{"compound": "Si: the Si(001) surface with 1 B, 1 Ge and 1 Si added, structure fe5ebf", "method": "PBEsol", "energy from the start [eV]": -1.83}